First-principles data

We ran DD-PBE0 on HSE06 geometries on a $\mathrm{Re_{Mg}}$ center in B1 magnesium monoxide (charge +2, spin 3/2, about Oh symmetry, nucleus: Mg with 6 O at 2.05 to 2.15 Å, 3.04 Å from the atom with the most spin, mean of 12 alike) (remark: the isotropic part lacks core polarization) and found that its isotropic part of the ²⁵Mg hyperfine tensor is -0.45 MHz and its b(²⁵Mg) = (A∥ − a)/2 is -0.15 MHz.